DFT results

gas-phase dissociative electron attachment e⁻ + Hf(NMe2)3(OiPr) → Hf(NMe2)3⁻ + OiPr
functional: ωB97M-V//ωB97X-D3(BJ)
remark: not checked against measurements
thermodynamic threshold energy at 0 K: 5.31 eV

Cl⁻ formation from gaseous AsH2Cl by electron-induced ion-pair dissociation, leaving AsH2⁺
functional: CCSD(T)//ωB97X-D3(BJ)
remark: not checked against measurements
thermodynamic threshold energy at 0 K: 8.90 eV

gas-phase ion-pair formation e⁻ + SnH2(CF3) → SnH2⁺ (as loosely held pieces) + CF3⁻ + e⁻
functional: r2SCAN-D4//ωB97X-D3(BJ)
remark: not checked against measurements
thermodynamic threshold energy at 0 K: 7.96 eV

gas-phase dissociative electron attachment e⁻ + AsEt → As + C2H5⁻
functional: r2SCAN-D4//ωB97X-D3(BJ)
remark: not checked against measurements
thermodynamic threshold energy at 0 K: 2.61 eV

gas-phase EI fragmentation SeF3 + e⁻ → [SeF2]⁺ + F + 2e⁻
functional: B2GP-PLYP-D3(BJ)//ωB97X-D3(BJ)
remark: not checked against measurements
thermodynamic threshold energy at 0 K: 12.46 eV

gas-phase dissociative electron attachment e⁻ + iPrOH → (CH3)2COH⁻ + H, parent molecule: isopropanol
functional: CCSD(T)//ωB97X-D3(BJ)
remark: not checked against measurements
thermodynamic threshold energy at 0 K: 3.98 eV

dissociative electron ionisation of an isolated GeBr molecule (products: Ge, Br⁺, 2 e⁻)
functional: r2SCAN-D4//ωB97X-D3(BJ)
remark: not checked against measurements; an atom's spin-orbit lowering may be too small
thermodynamic threshold energy at 0 K: 15.47 eV

the gas-phase dissociative electron attachment e⁻ + WO2(OMe) → WO2⁻ + OCH3
functional: B2GP-PLYP-D3(BJ)//ωB97X-D3(BJ)
remark: not checked against measurements; spin-contaminated
thermodynamic threshold energy at 0 K: 3.02 eV

gas-phase dissociative ionization e⁻ + Me2O → CH2OMe⁺ + H + 2 e⁻, parent molecule: dimethyl ether
functional: ωB97M-V//ωB97X-D3(BJ)
thermodynamic threshold energy at 0 K: 10.99 eV

electron-impact dissociative attachment of NbF4 gas forming NbF3 and F⁻
functional: CCSD(T)//ωB97X-D3(BJ)
remark: not checked against measurements; a ground state's spin is unsure
thermodynamic threshold energy at 0 K: 2.36 eV

gas-phase ion-pair formation e⁻ + SeMeBr → SeBr⁻ + CH3⁺ + e⁻
functional: B2GP-PLYP-D3(BJ)//ωB97X-D3(BJ)
remark: not checked against measurements
thermodynamic threshold energy at 0 K: 9.87 eV

electron-impact ion-pair formation of Pd⁺ and H⁻ from gas-phase PdH
functional: PBE0-D3(BJ)//ωB97X-D3(BJ)
remark: not checked against measurements; includes a large, rough spin-orbit shift
thermodynamic threshold energy at 0 K: 10.00 eV

the gas-phase dissociative electron attachment e⁻ + BH3(OH2) → BH2(OH2)⁻ (as loosely held pieces) + H
functional: ωB97M-V//ωB97X-D3(BJ)
remark: not checked against measurements
thermodynamic threshold energy at 0 K: 0.86 eV

Br⁻ formation from gaseous TeBr(NH2) by electron-induced ion-pair dissociation, leaving Te(NH2)⁺
functional: r2SCAN-D4//ωB97X-D3(BJ)
remark: not checked against measurements; a ground state's spin is unsure
thermodynamic threshold energy at 0 K: 7.08 eV

electron-impact dissociative attachment of CHFClBr gas forming CFClBr and H⁻
functional: PBE0-D3(BJ)//ωB97X-D3(BJ)
remark: not checked against measurements
thermodynamic threshold energy at 0 K: 3.34 eV

the gas-phase ion-pair formation e⁻ + BCl2(NHMe) → BCl2⁻ + NHMe⁺ (rearranged) + e⁻
functional: CCSD(T)//ωB97X-D3(BJ)
remark: not checked against measurements
thermodynamic threshold energy at 0 K: 10.13 eV

gas-phase dissociative ionization e⁻ + CoCp(CO)2 → Co(CO)2⁺ + Cp + 2 e⁻
functional: CCSD(T)//ωB97X-D3(BJ)
remark: not checked against measurements; a large triples correction
thermodynamic threshold energy at 0 K: 11.32 eV

the gas-phase dissociative ionization e⁻ + CH2(SiMe3)2 → (CH3)2SiCH2Si(CH3)3 + CH3⁺ + 2 e⁻, parent molecule: bis(trimethylsilyl)methane
functional: ωB97M-V//ωB97X-D3(BJ)
remark: not checked against measurements
thermodynamic threshold energy at 0 K: 13.75 eV

gas-phase EI fragmentation RhH(PF3)4 + e⁻ → [Rh(PF3)4]⁺ + H + 2e⁻
functional: B2GP-PLYP-D3(BJ)//ωB97X-D3(BJ)
remark: not checked against measurements
thermodynamic threshold energy at 0 K: 10.15 eV

O atom elimination from Si(O)H2 upon gas-phase electron capture to leave the SiH2⁻ anion
functional: ωB97M-V//ωB97X-D3(BJ)
remark: not checked against measurements
thermodynamic threshold energy at 0 K: 5.21 eV

gas-phase ion-pair formation e⁻ + ZrF4(py) → ZrF4⁻ + pyridine⁺ + e⁻, py: pyridine
functional: PBE0-D3(BJ)//ωB97X-D3(BJ)
remark: not checked against measurements
thermodynamic threshold energy at 0 K: 9.40 eV

F⁻ formation from gaseous FeF(CO)4 by electron-induced ion-pair dissociation, leaving Fe(CO)4⁺
functional: B2GP-PLYP-D3(BJ)//ωB97X-D3(BJ)
remark: not checked against measurements; a ground state's spin is unsure
thermodynamic threshold energy at 0 K: 7.97 eV

gas-phase dissociative ionization e⁻ + Sn(vinyl) → Sn⁺ + C2H3 + 2 e⁻
functional: r2SCAN-D4//ωB97X-D3(BJ)
remark: not checked against measurements
thermodynamic threshold energy at 0 K: 9.76 eV

the gas-phase dissociative ionization e⁻ + tBu-amd → (CH3)2CNC(CH3)NC(CH3)3 + CH3⁺ + 2 e⁻, parent molecule: the neutral radical of the N,N'-di-tert-butylacetamidinato ligand
functional: ωB97M-V//ωB97X-D3(BJ)
remark: not checked against measurements
thermodynamic threshold energy at 0 K: 10.45 eV